Compound, System, Functional, Remark, Change in adsorption energy from the clean surface (positive if weaker) [eV]
NH2NH on the (110) surface of molybdenum precovered with 1.7 C6H6 species per nm², surface cell area 1.75 nm², optB88-vdW//rev-vdW-DF2, the same calculation in rev-vdW-DF2 missed its lab check on clean surfaces; the clean surface's cell may differ in width, 0.30
NH3 adsorbed on Ru(10-15) precovered with 0.6 cymene per nm², "1.69 nm² cell, cymene: p-cymene", RPBE//rev-vdW-DF2, the same calculation in rev-vdW-DF2 missed its lab check on clean surfaces; the search may have missed a lower arrangement of the layer; the clean surface's cell may differ in width, 0.13
C2H5 adsorbed on Rh(111) precovered with 2.5 Me-amd per nm², "1.57 nm² cell, Me-amd: N,N'-dimethylacetamidinate", optB88-vdW//rev-vdW-DF2, the same calculation in rev-vdW-DF2 missed its lab check on clean surfaces; the clean surface's cell may differ in width, 0.00
"Si2H6 on CoSi2(111), Si termination, precovered with 4.0 (Cp) per nm²", surface cell area 1.49 nm², rev-vdW-DF2, this method missed its lab check on clean surfaces; the layer has a lower arrangement that the search missed; the clean surface's cell may differ in width, -0.06
Cu(dmap) adsorbed on Al-terminated θ-CuAl2(001) precovered with 10.9 O per nm², "1.83 nm² cell, dmap: 1-dimethylamino-2-propoxide", rev-vdW-DF2, this method missed its lab check on clean surfaces; the surface itself rearranges; the layer rearranges into a lower form than its reference; the clean surface's cell may differ in width; it binds differently on the clean surface, 0.03
H2 adsorbed on the Ir(111) surface with 2.5 preadsorbed Cp ligands per nm², surface cell area 1.61 nm², r2SCAN+rVV10//rev-vdW-DF2, the same calculation in rev-vdW-DF2 missed its lab check on clean surfaces; the clean surface's cell may differ in width, -0.06
"Si2H6/CoSi(100) (Co/Si termination, acac precoverage 2.6 × 10¹⁴ cm⁻²)", "1.56 nm² cell, acac: acetylacetonate", optB88-vdW//rev-vdW-DF2, "the same calculation in rev-vdW-DF2 missed its lab check on clean surfaces; the surface itself rearranges; the layer rearranges into a higher form than its reference, and a lower one may exist; it may split as it lands; an adsorbed state may be short-lived; the clean surface's cell may differ in width", 1.44
SiH3SiHSiH3 on NiSi(111) with mixed Ni/Si termination and a Me-amd precoverage of 1.9 per nm², "1.54 nm² cell, Me-amd: N,N'-dimethylacetamidinate", rev-vdW-DF2, "this method missed its lab check on clean surfaces; the layer rearranges into a higher form than its reference, and a lower one may exist; the search may have missed a lower arrangement of the layer; the clean surface's cell may differ in width", 0.18
"SiCl4 adsorbate on delta-Ni2Si(100) indexed with b < a < c, Ni termination, precovered with Si at 13.4 nm⁻²", surface cell area 1.05 nm², optB88-vdW//rev-vdW-DF2, the same calculation in rev-vdW-DF2 missed its lab check on clean surfaces; it binds differently on the clean surface, 0.43
Si2H6 adsorbed on the CH3O-precovered Si-terminated NbSi2(10-12) surface (7.8 CH3O/nm²), surface cell area 1.53 nm², optB88-vdW//rev-vdW-DF2, the same calculation in rev-vdW-DF2 missed its lab check on clean surfaces; the surface itself rearranges; an adsorbed state may be short-lived; it may split as it lands; it binds differently on the clean surface, 0.42
Al(CH3)3 adsorbed on Al-terminated Al3Ta(110) precovered with 3.6 N(CH3)2 per nm², 1.4 nm² cell, rev-vdW-DF2, this method missed its lab check on clean surfaces; it may split as it lands; an adsorbed state may be short-lived; it binds differently on the clean surface, 0.65
SiCl4* on Si-terminated C54-TiSi2(111) with 1.7 preadsorbed C6H6* per nm², surface cell area 1.82 nm², rev-vdW-DF2, this method missed its lab check on clean surfaces; the clean surface's cell may differ in width, -0.13
Al(CH3)2Cl adsorbed at Al/Ni-terminated NiAl(110) with 1.2 nm⁻² of pre-adsorbed iPr-dad, "1.64 nm² cell, iPr-dad: 1,4-diisopropyl-1,4-diazabutadiene", rev-vdW-DF2, this method missed its lab check on clean surfaces; the clean surface's cell may differ in width, -0.22
IrCl3 adsorbed on Si-terminated IrSi(011) (axes b < a < c) precovered with 7.6 CH3 per nm², surface cell area 1.57 nm², rev-vdW-DF2, "this method missed its lab check on clean surfaces; the layer rearranges into a higher form than its reference, and a lower one may exist; it may split as it lands; a bond is so stretched that an adsorbate may be little more than its pieces; an adsorbed state may be short-lived", 2.30